Calculated properties

With DFT-r2SCAN, we obtain for LiBaAlAs<sub>2</sub> (C2/m) an energy separation between the two highest valence bands of 0.01 eV.
With DFT-r2SCAN, we obtain for Y<sub>2</sub>Ni<sub>4</sub>PdGa<sub>3</sub> (P-4m2) a PDOS(E<sub>F</sub>) of yttrium 4d orbitals per eV per atom of Y of 0.51, a PDOS(E<sub>F</sub>) of nickel 3d orbitals per eV per atom of Ni of 0.44, a PDOS(E<sub>F</sub>) of palladium 4d orbitals per eV per atom of Pd of 0.26, a PDOS(E<sub>F</sub>) of gallium 4s orbitals per eV per atom of Ga of 0.057 and a PDOS(E<sub>F</sub>) of gallium 4p orbitals per eV per atom of Ga of 0.37.
Calculations on BaMg<sub>2</sub>V<sub>2</sub>O<sub>8</sub> (R-3) with DFT-r2SCAN yield a m<sub>e</sub>* in the ab plane of 5.8 m0 and an electron effective mass along c of 14 m0.
With DFT-r2SCAN, we obtain for Ca<sub>2</sub>Pd<sub>5</sub>Ga<sub>5</sub> (Pmmm) a compression modulus of 104 GPa.